* AlHCl* → AlH* + Cl* on W(110): harmonic transition-state theory on RPBE//rev-vdW-DF2 base-10 logarithm of the forward reaction rate constant in s⁻¹ at 200 °C 2.6, base-10 logarithm of the forward reaction rate constant in s⁻¹ at 300 °C 4.3, base-10 logarithm of the forward reaction rate constant in s⁻¹ at 400 °C 5.4, lg(k_rev/s⁻¹) at 300 °C, site-normalised, unit coverages 8.5
* (101) surface of α-cristobalite SiO2 with 4.9 Q³ silanols/nm², band of the symmetric C-H stretch of CH2 bonded to C and N (the higher in wavenumber of 2 such; one mode per cell) at the reacting site after the step O-H* + Hf(NEtMe)4 → O-Hf(NEtMe)3* + HNEtMe, simulation cell of 1.6 nm²: rev-vdW-DF2 (remark: not checked against measurements; the product may have lower forms) IR intensity per cell with the field normal to the surface 20 km/mol
* low-density a-InGaZnO4 (ρ = 5.53 g/cm³), Zn atom (bonded to 3 O; 3.16 Å from the defect) at an O vacancy holding one H (charge +1; as H on metal; the missing O was bonded to 1 Ga and 3 Zn; nearest metals Ga at 1.9 Å, Zn at 2.1 Å, Zn at 2.7 Å, Zn at 3.3 Å and Zn at 3.4 Å): r2SCAN meta-GGA (remark: such values missed their lab check; a learned potential made the glass) ⁶⁷Zn quadrupolar coupling constant C_Q 46.8 MHz, EFG tensor asymmetry 0.80
* Ru (elemental ruthenium) (P6_3/mmc, hexagonal), (0001) intrinsic stacking fault with ...ABABCBCB... stacking, stretched by 3% perpendicular to the plane, with the work term for that constant stress included: PBEsol on r2SCAN geometries (remark: not checked against measurements) fault energy per unit area 280 mJ/m²
* Al(CH3)ClF adsorbed on Al/Ir-terminated IrAl(110): detailed balance with unit sticking on RPBE//rev-vdW-DF2 (remark: the same calculation in rev-vdW-DF2 missed its lab check on binding energies) log10 k_des(200 °C) in s⁻¹ 6.4, log10 k_des(300 °C) in s⁻¹ 8.4, log10 k_des(400 °C) in s⁻¹ 9.7
* adsorbate-free Ir (111) facet, C atom (bonded to 3 H and N; one of 4 alike) of intact adsorbed SiMe2(NMe2)2, 0.98 nm⁻² coverage: PBEsol ΔSCF on r2SCAN+rVV10 geometries (remark: its lab check passed, but had no case like this) E_B(C 1s) (E_F = 0, calibrated to one experimental line) 285.43 eV
* bare Si(100) slab with p(2×2) dimer buckling, intact adsorbed CH3F, 0.85 nm⁻² coverage: r2SCAN on r2SCAN+rVV10 geometries vacuum-level shift upon adsorption (vs. the adsorbate-free surface) -0.47 eV
* amorphous In2O3, In atom (neighbours O at 2.08, 2.16, 2.17, 2.21 and 2.26 Å; H at 1.98 Å; nearest metal In at 3.30 Å; 1.98 Å from the defect) at an O vacancy holding one H (charge +1; as H on metal; the missing O was bonded to 3 In; nearest metals In at 2.0 Å, In at 2.2 Å, In at 2.5 Å, In at 3.2 Å and In at 3.7 Å): r2SCAN ΔSCF (remark: not checked against measurements; a learned potential made the glass; without the cell's charged background, about 0.2 eV higher per unit of positive charge) In 3d core-level binding energy shift relative to the In average in the defect-free film -0.16 eV
* Hf0.5Zr0.5O2 (Pca2₁) doped with Ce at 6.25% of the cation sublattice, Hf15Zr15Ce2O64 SQS supercell, one configuration, matched to the polar phase's (111) plane at -1% biaxial strain, own lowest-energy orientation: HSE06 on r2SCAN+rVV10 geometries (remark: not checked against measurements) calculated energy band gap (counting any defect levels) 4.04 eV
* OH⁻-mediated Si–N bond breaking in the Si(NH2)(OH)2-N(SiH3)2 cluster model of silicon nitride in water, associative attack at 1 molar etchant, with 3 more water molecules included explicitly: PBE0-D3(BJ)/SMD//B3LYP-D4 (remark: this method missed its lab check) ΔG of the reactant complex vs. separated reactants (25 °C) -7.4 kJ mol⁻¹, Gibbs energy of activation for TS1 measured from the separated reactants (Si-O formation and H transfer, 25 °C) 45.5 kJ mol⁻¹, G(first intermediate, adduct) − G(separated reactants) at 25 °C 22.9 kJ mol⁻¹, Gibbs energy ΔG of transition state 2 (transfer of hydrogen) relative to the infinitely separated reactants at 25 °C 33.6 kJ mol⁻¹, ΔG of the second intermediate vs. separated reactants (adduct, 25 °C) 22.6 kJ mol⁻¹, Gibbs free energy of the third intermediate (adduct) relative to the separated reactants at 25 °C 3.5 kJ mol⁻¹
* gas-phase ion-pair formation e⁻ + Rh(iPr-amd)(CO) → Rh(CO)⁻ + iPr-amd⁺ (rearranged) + e⁻, iPr-amd: N,N'-diisopropylacetamidinato: B2GP-PLYP-D3(BJ)//ωB97X-D3(BJ) (remark: not checked against measurements) thermochemical threshold E_th(0 K) 7.31 eV
* gas-phase reaction NbBr5 → NbBr4 + Br: ωB97M-V//PBE0-D3(BJ) (remark: not checked against measurements; unsure, as CCSD(T) disagrees) bond-breaking enthalpy at 298 K 180.8 kJ mol⁻¹, reaction Gibbs free energy at 298 K and 1 bar 138 kJ mol⁻¹, reaction Gibbs free energy at 500 K and 1 bar 109 kJ mol⁻¹, reaction Gibbs free energy at 700 K and 1 bar 81 kJ mol⁻¹
* CuAl2 (I4/mcm), Ta on Cu's site: PBEsol on r2SCAN geometries (remark: not checked against measurements) Ta impurity formation energy, referenced to bulk Ta and bulk Cu 2.01 eV
* monoclinic hafnium(IV) oxide (P2_1/c, monoclinic), interstitial B atom, charge -2, spin 1/2, about C1 symmetry, nucleus: O with 1 B at 1.48 Å and 3 Hf at 2.08 to 2.24 Å, 1.48 Å from the atom with the most spin: DD-PBE0 on HSE06 geometries (remark: this charge is never the stable one) ¹⁷O hyperfine coupling (A_xx + A_yy + A_zz)/3 -10.7 MHz, ¹⁷O dipolar hyperfine coupling T (A∥ = a_iso + 2T) -13.6 MHz, e²qQ/h for ¹⁷O -1.84 MHz, net spin within the atom's Voronoi cell 0.085 electrons
* methanol molecule adsorbed on the clean (10-10) surface of AlN, 1.08 intact molecules per nm²: r2SCAN+rVV10 (remark: at best metastable, as a reacted form is lower in r2SCAN+rVV10) shortest adsorbate–surface O–Al distance 1.90 Å, largest C-O bond length change upon adsorption 0.033 Å, largest O-H bond length change upon adsorption 0.013 Å, largest C-H bond length change upon adsorption -0.007 Å
* amorphous Ga2O3, O atom (neighbours Ga at 1.82 Å (which has 4 O), Ga at 1.92 Å (5 O), Ga at 1.98 Å (4 O); 2.71 Å from the defect) at an O vacancy holding one H (charge +1; as H on metal; the missing O was bonded to 3 Ga; nearest metals Ga at 1.8 Å, Ga at 2.0 Å, Ga at 2.9 Å, Ga at 3.0 Å and Ga at 3.4 Å): r2SCAN meta-GGA (remark: such values missed their lab check; a learned potential made the glass) C_Q(¹⁷O) 5.69 MHz, EFG tensor asymmetry 0.77